Computed values

With DFT (PBEsol), we obtain for tetragonal calcium hydride (CaH₂) in No. 136 an energy difference ΔE with respect to the Pnma phase of 157.5 meV/atom.

Calculations on tetragonal tungsten phosphide (WP) in No. 109 with PET-OMAD-S (machine-learned potential) yield an energy difference ΔE with respect to the Pnma phase of 12.08 meV/atom.